DFT results

HSE06 gives TiHf$_2$O$_6$ in C2/m, no. 12 (remark: doubtful: it includes the strain energy of another functional's geometry) an energy of mixing from HfO2 and TiO2 in the C2/m structure of 9.698 meV/atom.